Calculated properties

At the G0W0@ωB97X-D3(BJ)//ωB97X-D3(BJ) level, gaseous MoCp(allyl)(CO)2 (name: (allyl)dicarbonyl(cyclopentadienyl)molybdenum) (remark: not checked against measurements) shows a BE of occupied level 1 (levels counted from the highest, degeneracies grouped) of 7.1 eV, a BE of occupied level 2 (levels counted from the highest, degeneracies grouped) of 7.8 eV, a BE of occupied level 3 (levels counted from the highest, degeneracies grouped) of 8.8 eV, a BE of occupied level 4 (levels counted from the highest, degeneracies grouped) of 9.7 eV, a BE of occupied level 5 (levels counted from the highest, degeneracies grouped) of 10.9 eV and a BE of occupied level 6 (levels counted from the highest, degeneracies grouped) of 13.2 eV.
At the r2SCAN+rVV10//rev-vdW-DF2 level, the reaction SiH3N(CH3)2* → N(CH3)2* + SiH3* on Ni/Si-terminated NiSi(111) precovered with 1.9 (Cp) per nm² (1.54 nm² cell) (remark: the same calculation in rev-vdW-DF2 missed its lab check on clean surfaces' barriers; an adsorbed state may be short-lived; a lower path, on which other bonds change too, may exist) shows an activation energy from the adsorbed reactant of 0.38 eV.
At the PBEsol on rescaled r2SCAN geometries level, a free-standing wire, 0.81 nm across and running along [2-1-10], of NTa2 (space group P-3m1, no. 164) (wire stoichiometry Ta8N4, 12 atoms in the 1D unit cell) shows an electronic density of states at the Fermi energy, N(EF) of 0.781 states/(eV atom).
According to r2SCAN, a Si dangling bond (backed by three Si, a centre of the Pb family) near the interface of SiO2 on Si0.75Ge0.25(110) strained to Si (0.9 Å into the Si0.75Ge0.25 from interface 1, total charge -1, reaction: Si-H + H in a bond of the channel → bare Si + H2) (remark: one path at one site in one model; the bonds that change differ from those named; the same calculation in HSE06 missed its lab check) has an energy of the initial state relative to the neutral dangling bond alone, H2 in the gas and an electron at the conduction edge of Si0.75Ge0.25 of 0.06 eV, an energy of the transition state relative to the neutral dangling bond alone, H2 in the gas and an electron at the conduction edge of Si0.75Ge0.25 of 0.73 eV and an energy of the final state relative to the neutral dangling bond alone, H2 in the gas and an electron at the conduction edge of Si0.75Ge0.25 of -0.15 eV.
At the ωB97M-V//ωB97X-D3(BJ) level, the reactant complex of the gas-phase ligand exchange Ti(N(CH3)2)2Cl2 + BH3 → TiH(N(CH3)2)Cl2 + BH2N(CH3)2 (S = 0) (remark: not checked against measurements) shows an enthalpy relative to the separated reactants at 298 K of -56.9 kJ/mol.
According to r2SCAN, Co_Al substitutional defect at the coincidence-site interface of RuAl(110) and Ta-terminated WC-structured TaN(0001) (solute replacing Al, d = 1.2 Å from the interface plane, solute density 1/1.51 nm⁻², coincidence cell 6:10, twist 24.7°, ε(TaN) = 1.6%, -0.5%) (remark: not checked against measurements; an idealized interface, with no sites tried inside the TaN) has an energy of the segregated solute minus that of the solute on a substitutional site in bulk RuAl of -0.14 eV.
According to r2SCAN+rVV10, Mg-doped polar orthorhombic Hf0.75Zr0.25O2 (Pca2₁) with Mg on 6.25% of cation sites and charge-compensating vacancies on 3.12% of O sites (fully relaxed at zero stress, one Hf23Zr7Mg2O62 special quasirandom structure, uniform switching path that exchanges the polar and spacer layers) (remark: not checked against measurements) has a barrier height for polarization switching of 59.1 meV per formula unit, an energy difference between the reversed and initial states at fixed dopant positions of 38.6 meV per formula unit and a ferroelectric polarization Ps along c, half of the total reversal 2P_s of 45.6 μC/cm².
According to LAK on r2SCAN geometries, an O atom (bonded to 1 In and 2 Zn at 1.90 to 2.08 Å) in amorphous In-Ga-Zn oxide (In:Ga:Zn = 2:1:3) (defect-free, quenched sample 6) (remark: such values missed their lab check; a learned potential made the glass; the sign means little, as η is near 1) has a ¹⁷O QCC (C_Q) of 2.92 MHz.
At the RPBE on r2SCAN geometries level, a substitutional W dopant (WAl) in Al (space group Fm-3m, no. 225) (remark: not checked against measurements) shows a dissolution energy of W, referenced to bulk W of -0.15 eV.
At the r2SCAN level, substitutional Mn on the Al sublattice at the Σ9 (221)/[1-10] STGB in CsCl-type NiAl (substituted for the most compressed Al atom, one solute atom per 0.74 nm² of grain boundary) (remark: not checked against measurements) shows an energy of the segregated solute minus that of the solute on a substitutional site in bulk NiAl of 0.02 eV.
According to r2SCAN, Sr-doped polar orthorhombic Hf0.5Zr0.5O2 (Pca2₁) with Sr on 3.12% of cation sites and charge-compensating vacancies on 1.56% of O sites (coherent with the (111) plane of the polar phase at +3% biaxial strain, in its own most stable orientation, one SQS supercell (Zr16Hf15SrO63)) (remark: not checked against measurements) has an energy difference from the polar Pca2_1 film, E − E_film(Pca2_1) of 0.0 meV per formula unit.
According to r2SCAN-D4/SMD//B3LYP-D4 with 12 explicit outer waters, the aqueous [Cu(C10H8N2)(H2O)4]²⁺/[Cu(C10H8N2)(H2O)2]⁺ couple with release of 2 H2O (ligand, in any protonation state: 2,2′-bipyridine) (remark: the method's mean absolute error on like measurements is 0.30 V) has a standard electrode potential vs SHE of -0.07 V.
According to HSE06 on r2SCAN geometries, an O atom (bonded to 1 In and 2 Ga; 3.21 Å from the defect) at interstitial H (charge -1; as a hydroxyl; nearest metals Ga at 2.4 Å, Zn at 2.5 Å, In at 2.6 Å, In at 2.8 Å and In at 2.9 Å) in amorphous multicomponent oxide with In, Ga and Zn cations in a mole ratio of 3:1:1 (remark: such values missed their lab check; a learned potential made the glass; it may ionize in a larger cell; metals trap two of the electrons, and in HSE06 such forms are almost never as stable as charge +1; includes a lasting rearrangement of the glass) has a ¹⁷O QCC (C_Q) of 4.83 MHz.
At the ωB97M-V/SMD//B3LYP-D4 level, the splitting of the B–O bond of B(OH)2-OSi(OH)3 (a molecular model of borosilicate glass) on reaction with HF in water (1 more explicit water molecule(s), etchant 1 M, non-lowest associative channel) (remark: this method missed its lab check) shows a Gibbs free energy of activation ΔG‡ at 25 °C for the greatest climb from the reactants or any previously reached minimum of 70.0 kJ/mol.
At the LC-ωPBE-D3(BJ)/SMD//B3LYP-D4 level, CH3C(O)OOH + Si(OH)2(CH3)(OSiH3) → CH3COOH + Si(OH)2(OCH3)(OSiH3) (in water) (non-ionized species at 1 mol·L⁻¹ in pure water, solvent not modeled explicitly) (remark: checked against only a few measurements) shows a ΔrG(25 °C) of -330.5 kJ/mol.
At the LAK on r2SCAN geometries level, an In atom (bonded to 5 O; to 6 O without the defect; 3.88 Å from the defect) at an O vacancy with one H 4.8 Å away (charge -1; as H on metal; the missing O was bonded to 1 In and 2 Zn; the metals nearest to the vacant site are In at 1.4 Å, Zn at 2.0 Å, Zn at 2.5 Å, Zn at 3.1 Å and Zn at 3.3 Å) in amorphous multicomponent oxide with In, Ga and Zn cations in a mole ratio of 1:1:2 (remark: such values missed their lab check, which had only other elements; a learned potential made the glass; metals trap two of the electrons, and in HSE06 such forms are almost never as stable as charge +1) shows a C_Q(¹¹⁵In) of 264 MHz.
At the DD-PBE0 on HSE06 geometries level, Ga on Si's site next to interstitial Cr in diamond cubic Si (space group Fd-3m) (charge 0, spin 5/2, about C3v symmetry, nucleus: Si with 4 Si at 2.32 to 2.35 Å, 4.82 Å from the atom with the most spin, mean of 3 alike) shows a local spin population from Voronoi analysis of 0.020 electrons.
According to r2SCAN, the Zr-Sc pair (ZrAl–ScAl) in AlN (minimum-energy configuration at every charge state) (remark: not checked against measurements) has a minimum principal component of the elastic dipole tensor for q = 0 (positive = expansive) of 19.9 eV, an intermediate principal elastic dipole component, charge 0 (sign convention: positive = expansive) of 22.5 eV and a maximum eigenvalue of the elastic dipole tensor Pij for q = 0 (positive = expansive) of 26.3 eV.
At the ωB97X-D3(BJ) level, gaseous Pt(CH3CH2O)(CH3)(CO)2 shows a total dipole moment of 1.75 D.
According to r2SCAN, an O atom (bonded to 3 Ga; 2.90 Å from the defect) at interstitial H (charge +1; as a hydroxyl; nearest metals Ga at 2.4 Å, Ga at 2.5 Å, Ga at 2.7 Å, Ga at 3.1 Å and Ga at 3.4 Å) in amorphous oxide of Ga and Zn in the atomic ratio 5:1 (remark: such values missed their lab check; a learned potential made the glass; includes a lasting rearrangement of the glass) has a ¹⁷O QCC (C_Q) of 5.32 MHz and an asymmetry parameter η of the electric field gradient tensor of 0.58.
According to r2SCAN, an ordered alloy formed by replacing 1 out of every 16 Ru atoms with Co in Ru (space group P63/mmc, no. 194) (electrically neutral P-6m2 cell of Ru15Co, tensile test along [0001], fully relaxed apart from the imposed strain) has a volume strain εV in tension at ε = 10% of 6.3 % and a volume strain εV in tension at ε = 12.5% of 7.7 %.
At the HSE06 level, polar orthorhombic (Pca21) Hf0.5Zr0.5O2 with Sr on 3.12% of the cation sites, compensating vacancies on 1.56% of the O sites and uncompensated vacancies on 1.56% of the O sites (stress-free, one quasi-random Zr16Hf15SrO62 cell, single domain, axis 1 the long one and 3 along the polarization as counted from fluorite) (remark: not checked against measurements) shows a piezoelectric charge constant d33 of -1.0 pm/V, a piezoelectric charge constant d31 of -1.6 pm/V, a piezoelectric charge constant d32 of -1.8 pm/V, a piezoelectric charge constant d15 of 2.3 pm/V, a piezoelectric charge constant d24 of 8.6 pm/V and a d33,f (clamped film, along c) of -2.01 pm/V.
According to r2SCAN ΔSCF, a Hf atom (bonded to 5 O at 2.04 to 2.14 Å and 1 F at 2.28 Å; bonded to the added F; 2.9 Å into the amorphous HfO2 from the electrode's outer plane) at F on O's site (1.8 Å into the amorphous HfO2 from the electrode's outer plane) in a stack of amorphous HfO2 between Ti3AlC(001) electrodes (remark: atoms' shifts narrowly missed their lab check; one small model of the interface; the stack's own moments are left out; a final state screened by an electron from the metal, up to 1 eV under the poorly screened one; the oxide's binding energies are probably too high) has a Hf 4f binding energy relative to gas-phase HfF4 (solid referenced to the Fermi level, gas to the vacuum level) of -8.12 eV.
According to DD-r2SCAN, the vacancy-S pair (VO–SO) in OZn (N↑ − N↓ equivalent to 0 μB at q = +2 and 1 μB at q = +1, higher-lying local minimum at q = +1) (remark: one charge is never the lowest (negative U); from an extrapolated curve; such values missed their lab check) has a reorganisation energy λ for q = +1, starting at the q = +2 equilibrium geometry of 1.18 eV and a dimensionless Huang–Rhys coupling constant S for the defect relaxing in charge state +1 from its charge +2 geometry of 65.
According to B2GP-PLYP-D3(BJ)//ωB97X-D3(BJ), gaseous Mo(CO)5(NMe3) (name: pentacarbonyl(trimethylamine)molybdenum) (remark: not checked against measurements) has a vertical ionisation energy (VIE) of 7.79 eV, a first adiabatic ionization energy of 7.58 eV, an EA (vertical) of 0.13 eV, an adiabatic electron affinity (anion is a weakly bound complex of fragments) of 0.61 eV and a vertical detachment energy of the anion (weakly bound fragments) of 2.06 eV.
At the r2SCAN on HSE06 geometries level, Al on B's site next to B on N's site in h-BN (space group P63/mmc) (at the measured lattice, charge +1, spin 1/2, about Cs symmetry, nucleus: N with 3 B at 1.51 Å and 1 Al at 1.99 Å, 3.87 Å from the atom with the most spin) shows a ¹⁴N nuclear quadrupole coupling constant of 0.37 MHz and a local spin population from Voronoi analysis of 0.011 electrons.
At the HSE06 level, an Au-for-Si substitution (AuSi) in 3C-CSi (3C polytype, charge -1, spin 1, about C3v symmetry, nucleus: Si with 4 C at 1.83 to 1.89 Å, 3.16 Å from the atom with the most spin, mean of 3 alike) (remark: the ground state is unsure; the isotropic part lacks core polarization) shows a weakest principal silicon-29 hyperfine coupling of 8.32 MHz, a middle principal silicon-29 HFC value by magnitude of 8.47 MHz and a ²⁹Si principal hyperfine coupling constant of largest magnitude of 8.96 MHz.
At the HSE06-D3(BJ)//r2SCAN+rVV10 level, the reaction Cr* + ZrCl4(g) → [1 Zr in Cr's place, with 1 Cl adsorbed]* + CrCl3(g) at a top Cr atom (originally bonded to 5 O) on bare (01-12) facet of Cr2O3 (simulation cell with a 1.32 nm² cross-section parallel to the surface) (remark: not checked against measurements) shows a calculated reaction energy of the conversion reaction of -0.55 eV.
According to transition-state theory on rev-vdW-DF2 with r2SCAN+rVV10's prefactor, a single Ge adatom on clean InAs(110) (remark: the same calculation in r2SCAN+rVV10 missed its lab check on barriers) has a single-path hopping rate in the most favourable direction at 25 °C of 140000 s⁻¹, a single-path hopping rate in the most favourable direction at 100 °C of 4.7e+06 s⁻¹, a single-path hopping rate in the most favourable direction at 250 °C of 2.6e+08 s⁻¹ and a single-path hopping rate in the most favourable direction at 400 °C of 2.5e+09 s⁻¹.
According to PBEsol+SOC + Landauer transport, the (22-43)[1-100] symmetric tilt grain boundary in hcp Hf (remark: the same calculation in r2SCAN missed its lab check) has a resistance–area product (RA) of 2.34 fΩ m², an electron reflection coefficient R (mean) of 55.0 % and a Landauer conductance per unit cross-sectional area of 0.2346 ×10¹⁵ S/m².
At the r2SCAN level, interstitial Cu (Cu(i)) diffusion in N3Ta4 (space group I4/mmm, no. 139) (rock-salt (B1) derivative with ordered vacancies) shows a QTAIM charge of Cu in the ground-state configuration of -1.25 e, a Cu magnetic moment in the lowest-energy configuration of 0 μB, a relaxation volume in the lowest-energy state of 11.3 Å^3 and a closest Cu-Ta contact in the lowest-energy structure of 2.30 angstrom.
According to rev-vdW-DF2, Rh(CH2CHCH2)(CH2CHCH)_ad on the RhAl(110) facet terminated by both Al and Rh and already bearing I adatoms at an areal density of 3.0 nm⁻² (1.01 nm² of surface per periodic cell) has a Bader net charge Q_ads of -0.98 e, a Δφ on adsorption of -0.41 eV and a highest harmonic vibrational frequency of the adsorbate of 3115 cm^-1.